crystal & symmetry & case & functional & result \\
\hline
Zr4GeC2P & P-6m2 & - & DFT-HSE06 & density of states within about 0.2 eV of the Fermi energy 0.270 states/eV per atom \\
ScZrN2 & R-3m & - & DFT-r2SCAN & density of states within about 0.2 eV of the Fermi energy 0.241 states/eV per atom; Fermi-surface average of vF 8.157 10⁵ m/s; unscreened plasma energy averaged over polarisation directions 6.525 eV; intraband plasma frequency ωp (E ∥ ab) 6.625 eV; intraband plasma frequency ωp (E ∥ c) 6.320 eV; orientationally averaged ρλ figure of merit 10.43 10⁻¹⁶ Ω m² \\
Zr6C2B & P-31m & - & r2SCAN+SOC & density of states within about 0.2 eV of the Fermi energy 0.649 states/eV per atom \\
Pt6CdAg3 & Pm & under biaxial strain of +2.25% in the (010) plane, other dimensions fixed & r2SCAN+SOC & density of states within about 0.2 eV of the Fermi energy 0.570 states/eV per atom \\
Sn2InN & R-3m & - & DFT-r2SCAN & density of states within about 0.2 eV of the Fermi energy 0.300 states/eV per atom; Fermi-surface average of vF 10.87 10⁵ m/s \\
Mo2Rh3Ag3 & Amm2 & - & AM05 & density of states within about 0.2 eV of the Fermi energy 0.938 states/eV per atom \\
gray As & - & -2% axial strain in the [11-20] direction & GAM & density of states within about 0.2 eV of the Fermi energy 0.095 states/eV per atom \\
V4N3 & I4/mmm & in the unit cell of Nb4N3 & DFT-PBEsol & density of states within about 0.2 eV of the Fermi energy 0.966 states/eV per atom \\
La2AgCu & Amm2 & - & DFT-PBEsol & density of states within about 0.2 eV of the Fermi energy 0.938 states/eV per atom; Fermi-surface average of vF 2.619 10⁵ m/s; arithmetic mean of the Voigt and Reuss shear moduli 11.83 GPa; VRH-averaged elastic modulus E 33.00 GPa; unscreened plasma energy averaged over polarisation directions 3.150 eV; orientationally averaged ρλ figure of merit 19.01 10⁻¹⁶ Ω m² \\
Hf2RuCu & P4/mmm & - & LDA+SOC & density of states within about 0.2 eV of the Fermi energy 0.710 states/eV per atom; Fermi-surface average of vF 3.400 10⁵ m/s \\
NbMo2Si6 & C222 & +2% equibiaxial strain in (001) & rMS-RPBEl & density of states within about 0.2 eV of the Fermi energy 0.273 states/eV per atom \\
Sc2N & P63mc & +2.4% equibiaxial strain in (11-20) & DFT-r2SCAN & density of states within about 0.2 eV of the Fermi energy 0.751 states/eV per atom; strain energy 12.86 meV/atom; mean in-plane normal stress in the tension-positive convention 5.093 GPa \\